Computed values

intermetallic AuAgNi<sub>2</sub>In (R3m) by MACE-MPA-0 (machine-learned potential) (remark: without LO-TO splitting) => highest Γ-point phonon frequency 205 cm-1
Ba<sub>2</sub>PbScTi<sub>2</sub>O<sub>9</sub> (P-3m1) by DFT (LDA) (remark: without LO-TO splitting) => highest Γ-point phonon frequency 742 cm-1
LaSeH (P-6m2) by WC (remark: without LO-TO splitting) => highest Γ-point phonon frequency 1043 cm-1
intermetallic TiIr<sub>7</sub> (Fm-3m) by PET-OMat-S (machine-learned potential) (remark: without LO-TO splitting) => highest Γ-point phonon frequency 204 cm-1
LiZnBN<sub>2</sub> (I-4m2) by PET-OMAD-S (machine-learned potential) (remark: without LO-TO splitting) => highest Γ-point phonon frequency 1701 cm-1
intermetallic BaMg<sub>2</sub>Au<sub>2</sub> (I4/mmm) by DFT-PBEsol (remark: without LO-TO splitting) => highest Γ-point phonon frequency 258 cm-1
Rb<sub>2</sub>CaF<sub>2</sub>I<sub>2</sub> (I4/mmm) by DFT-PBEsol (remark: without LO-TO splitting) => highest Γ-point phonon frequency 238 cm-1
Ca4ZnSn2 (R-3m) by PET-OMat-S (machine-learned potential) (remark: without LO-TO splitting) => highest Γ-point phonon frequency 170 cm-1